{"compound": "BeY₂C₂", "space_group": "I4/mmm, no. 139", "method": "r2SCAN+rVV10", "density [g/cm³]": 4.57, "energy above competing phases [meV/atom]": 4, "cohesive energy [eV/atom]": 6.01, "states at Fermi level [per eV per atom]": 0.17}
{"compound": "Al₁₆Rh₇Hf₆", "space_group": "Fm3̄m, no. 225", "system": "(211) facet", "method": "r2SCAN meta-GGA", "surface energy [J/m²]": 2.03}
{"compound": "TaTiSe₄", "space_group": "P2/m, no. 10", "method": "r2SCAN+rVV10", "exfoliation energy [meV/Å²]": 22.1, "exfoliation energy without the dispersion term [meV/Å²]": 5.09}
{"compound": "Pd₂Sb", "space_group": "I4/mmm, no. 139", "method": "r2SCAN meta-GGA", "shear modulus [GPa]": 20, "Young's modulus [GPa]": 57}
{"compound": "LiPd3", "space_group": "Pm-3m", "system": "(111) surface, slab: large", "method": "BEEF-vdW, on RPBE's structures", "adsorption energy of OH by BEEF-vdW [eV]": -0.08}
{"compound": "HfTi2C3", "space_group": "Immm", "system": "dilute Nb solute", "method": "r2SCAN meta-GGA", "heat of solution of Nb [eV]": -1.94, "heat of solution of Nb at saturation [eV]": -0.34, "change of volume by one atom of Nb [Å³]": -2.8}
{"compound": "Hf₂CdN₃", "space_group": "Pnma, no. 62", "system": "(010) facet, slab: large", "method": "RPBE", "adsorption energy of O by RPBE [eV]": -1.00}
{"compound": "RuRh₃Sr₈O₁₆", "space_group": "I4̄, no. 82", "system": "point defect V_O⁰, μ_O at the O-rich limit", "method": "r2SCAN meta-GGA", "formation energy [eV]": 2.77}
{"compound": "Ag3In", "space_group": "Fm-3m", "system": "(110) surface", "method": "r2SCAN meta-GGA", "surface energy [J/m²]": 0.83}
{"compound": "beta-MgMoO4", "space_group": "C2/m", "system": "neutral O vacancy, O-rich", "method": "r2SCAN meta-GGA", "formation energy [eV]": 4.69}
{"compound": "PtRbAs", "space_group": "Cmcm, no. 63", "method": "r2SCAN meta-GGA", "formation energy [eV per atom]": -0.50}
{"compound": "C14 Co₂Mg", "space_group": "P6₃/mmc, no. 194", "method": "r2SCAN meta-GGA", "density [g/cm³]": 5.97, "energy above competing phases [meV/atom]": 24, "cohesive energy [eV/atom]": 3.70, "states at Fermi level [per eV per atom]": 0.78}
{"compound": "lacunar spinel Mo₄GaS₈", "space_group": "F4̄3m, no. 216", "method": "HSE06 hybrid DFT", "calculated band gap [eV]": 1.00}
{"compound": "Ba2AgO2Cl2", "space_group": "I4/mmm", "method": "r2SCAN+rVV10", "magnetic moment [μB per atom]": 0.00}
{"compound": "Ta2BS", "space_group": "P63/mmc", "method": "DFT (PBEsol)", "formation energy [eV per atom]": -0.92}
{"compound": "Tb₄Se₃", "space_group": "R3̄m, no. 166", "method": "r2SCAN+rVV10", "bulk modulus [GPa]": 75}